Calculated properties

| Formula | Symmetry | Theory | Remark | Result | expt. |
|---|---|---|---|---|---|
| CaMg2O8P2 | P-3, #147 | HSE | - | calculated least direct gap 6.82 eV | - |
| AgHg2GaSCl3 | P-1 | HSEsol | - | calculated least direct gap 1.92 eV; calculated band gap with spin-orbit coupling 2.00 eV; density 5.80 g/cm³; energy above competing phases 34 meV/atom | - |
| CdO5Sn2 | Cmcm, #63 | HSE | - | calculated least direct gap 2.32 eV | - |
| AlC2N4Na | C2/m, #12 | B3LYP | - | calculated least direct gap 5.72 eV; density 2.36 g/cm³; energy above competing phases 73 meV/atom | - |
| MgAl2Te4 | Pmm2 | HSE | - | calculated least direct gap 1.43 eV | - |
| 2H-WS2 | P63/mmc | HSE | - | calculated least direct gap 2.24 eV | smallest direct gap = 1.98 eV (300 K, A exciton transition energy, exciton binding not added) |
| GaAlSe3 | Cm | HSE | - | calculated least direct gap 2.14 eV | - |
| Na2InGaGe4 | Cc | HSE | - | calculated least direct gap 1.10 eV | - |
| Cu3Li2Na3O12Ti4 | C2/m, #12 | r2SCANh | - | calculated least direct gap 2.43 eV; density 4.27 g/cm³; energy above competing phases 5 meV/atom | - |
| Ge5Si3 | P63mc, #186 | HSE | - | calculated least direct gap 0.74 eV; calculated band gap with spin-orbit coupling 0.64 eV; density 4.27 g/cm³; energy above competing phases 28 meV/atom | - |
| ZnAlGeN3 | C2221 | HSE | - | calculated least direct gap 3.66 eV; calculated band gap with spin-orbit coupling 3.66 eV | - |
| As8O7Zn4 | P3, #143 | r2SCAN+rVV10 | - | calculated least direct gap 1.73 eV | - |
| Ag2SnTeS2 | Imm2 | HSE | - | calculated least direct gap 0.94 eV | - |
| GeTe2 | I41/acd, #142 | HSE | - | calculated least direct gap 1.26 eV | - |
| HoKS2 | R-3m, #166 | HSE | 4f levels left out | calculated least direct gap 4.02 eV | - |
| NH4K3Na3Tl3Be4InAlF22 | P1 | HSE | - | calculated least direct gap 5.56 eV | - |
| spinel AgIn5S8 | - | HSE | - | calculated least direct gap 1.01 eV | - |
| HOSc | Pnma, #62 | HSE | - | calculated least direct gap 3.71 eV; density 3.46 g/cm³; energy above competing phases 24 meV/atom | - |
| GaSb3O6 | P21 | HSE | - | calculated least direct gap 3.34 eV | - |
| SmAcBe2O5 | C2 | HSE | 4f levels left out | calculated least direct gap 5.84 eV; calculated band gap with spin-orbit coupling 5.80 eV | - |
| CsKS | F-43m, #216 | HSE | - | calculated least direct gap 3.82 eV | - |
| As4CdMg | F222, #22 | HSE | - | calculated least direct gap 1.54 eV | - |
| BaCeAsP | F-43m | HSE | - | calculated least direct gap 0.95 eV | - |
| K2HfSi3O9·H2O | P212121, #19 | HSE | - | calculated least direct gap 6.87 eV | - |
| KAsP2O7 | P-1 | HSE | - | calculated least direct gap 6.29 eV; calculated band gap with spin-orbit coupling 6.17 eV | - |
| Bi4Cu3La3 | I-43d, #220 | HSE | - | calculated least direct gap 0.60 eV | - |
| Sn2Ge | P42/ncm | r²SCAN | - | calculated least direct gap 0.71 eV | - |
| AlGa3Mn2O8 | R-3m, #166 | r2SCAN+U | - | calculated least direct gap 2.51 eV | - |
| TaNbSiTe4 | P21/c | HSE | - | calculated least direct gap 0.41 eV | - |
| Bi3DyO13PbSi3 | P-3, #147 | HSE | 4f levels left out | calculated least direct gap 4.86 eV | - |
| Cs4Lu3NaO12Ta2 | P21212, #18 | r2SCANh | - | calculated least direct gap 4.62 eV; density 6.92 g/cm³; energy above competing phases 57 meV/atom | - |
| zircon-type BO4Ta | - | HSE | - | calculated least direct gap 5.29 eV | - |